Computed values

With rMS-RPBEl, we obtain for an Al atom occupying a Ge lattice site in copper germanium selenide (P31m) (substituted fraction x = 1/6) (remark: doubtful: it includes the strain energy of another functional's geometry) a substitution energy E_sub of -2.0 eV.
Calculations on a Pb atom occupying an Ag lattice site (site 1 of 2) in Ag2TlAlS4 (I-4) (substituted fraction x = 1/8) with MACE-MPA-0 (machine-learned potential) yield a substitution energy E_sub of 0.1 eV.
With PET-MAD-S 1.6 (machine-learned potential), we obtain for a Lu atom occupying a U lattice site in UNi4Zn (F-43m) (substituted fraction x = 1/4) a substitution energy E_sub of -0.6 eV.
With PBEsol+D3(BJ), we obtain for an As atom occupying an O lattice site (4-fold site) in bridgmanite (magnesium metasilicate) (Pnma) (substituted fraction x = 1/24) (remark: doubtful: it includes the strain energy of another functional's geometry) a substitution energy E_sub of 11.0 eV.
Calculations on an In atom occupying a Si lattice site in Zr2Si2TeSe (P4mm) (substituted fraction x = 1/8) with optB88-vdW (remark: doubtful: it includes the strain energy of another functional's geometry) yield a substitution energy E_sub of 1.4 eV.
Calculations on Co substituting for Ti in TiCr2 (Fd-3m) (1 in 8) with r2SCAN meta-GGA yield a substitution energy E_sub of 1.7 eV.
Calculations on a Ti atom occupying a Fe lattice site (15-fold site) in Fe5Si3 (P6_3/mcm) (substituted fraction x = 1/20) with DFT (PBEsol) yield a substitution energy E_sub of -1.0 eV.
With r2SCAN meta-GGA, we obtain for a Sn atom occupying a Ta lattice site (site 2 of 2) in Ta2W3TiC6 (P4mm) (substituted fraction x = 1/8) a substitution energy E_sub of 5.5 eV.
Calculations on a Se atom occupying a S lattice site (3-fold site) in LaCr6S8 (R-3) (substituted fraction x = 1/16) with revTPSS (remark: doubtful: it includes the strain energy of another functional's geometry) yield a substitution energy E_sub of 0.7 eV.
With DFT (PBEsol), we obtain for a Ge atom occupying a P lattice site (site 1 of 2) in In2Al2NP3 (Pmm2) (substituted fraction x = 1/12) a substitution energy E_sub of 1.8 eV.
Calculations on a Si atom occupying a B lattice site (next to 4 N) in B5N3P2 (Imm2) (substituted fraction x = 1/35) with HSE06 hybrid DFT (remark: doubtful: it includes the strain energy of another functional's geometry) yield a substitution energy E_sub of 1.9 eV.
With HSE06 hybrid DFT, we obtain for As substituting for S (site 2 of 3) in Y3CuSiS7 (P63) (1 in 14) a substitution energy E_sub of 2.9 eV.
Calculations on a Cs atom occupying a Ba lattice site in BaHgSnS4 (Ama2) (substituted fraction x = 1/4) with HSE06 hybrid DFT (remark: doubtful: a missing or small moment may come from starting with too little spin, or none) yield a substitution energy E_sub of 4.3 eV.
Calculations on a Sb atom occupying a P lattice site (site 2 of 2) in CsSiP2O7F (P2_1) (substituted fraction x = 1/8) with HSE06 hybrid DFT yield a substitution energy E_sub of 5.3 eV.
Calculations on a Ti atom occupying a Nb lattice site (11-fold site) in pentaniobium trisilicide (Fmmm) (substituted fraction x = 1/20) with r2SCAN+SOC (remark: doubtful: it includes the strain energy of another functional's geometry) yield a substitution energy E_sub of -0.2 eV.
With DFT (PBEsol), we obtain for a Cd atom occupying a vanadium lattice site in AgNi2VS4 (P-42m) (substituted fraction x = 1/4) a substitution energy E_sub of 4.4 eV.